First-principles data

compound, case, theory, remark, result
unpassivated (10-10) face of wurtzite ZnO, "ordered monolayer of the alcohol C18H38O (R-OH → RO* + H*, R = octadecyl, H* on a surface anion), grafting density 3.98 molecules/nm², 2 per simulation cell", rev-vdW-DF2, "protons moved, so the layer isn't quite the equation's product", N_gauche in the tails 0 per cell; mean molecule–substrate bond count 1 per molecule; average O(molecule)–Zn(surface) bond distance 1.98 angstrom
α-Al2O3, "vacancy-fluorine pair (VO–FO), M_tot = 0 μ_B at q = +1, M_tot = 1 μ_B at q = 0, metastable state at q = +1", DD-r²SCAN + one-dimensional multiphonon theory with HSE06 coupling, "from an extrapolated curve; such values missed their lab check badly, and real capture can be far faster", "direct non-radiative multiphonon capture cross-section for electrons at 300 K, defect initially in charge state +1 1.4e-14 cm²"